- tungsten molybdenum carbide (WMo$_{2}$C$_{3}$) (space group No. 187): DFT-r2SCAN lattice constant a 2.915 Å, lattice constant c 8.483 Å
- Lu-Th-Al compound LuThAl$_{6}$ (space group No. 187): DFT-r2SCAN lattice constant a 6.364 Å, lattice constant c 4.565 Å
- iron platinum silicide (FePtSi$_{4}$) (space group No. 166): DFT-PBEsol lattice constant a 3.794 Å, density 7.124 g/cm³, mean distance to the nearest neighbour 2.308 Å, shortest distance between two atoms 2.243 Å
- cesium potassium rubidium sulfide (Cs$_{2}$KRbS$_{6}$) (space group No. 8): DFT-PBEsol lattice constant a 10.24 Å, lattice constant b 7.630 Å, lattice constant c 7.750 Å, density 3.197 g/cm³, mean distance to the nearest neighbour 2.569 Å, β of the conventional cell 90.33 °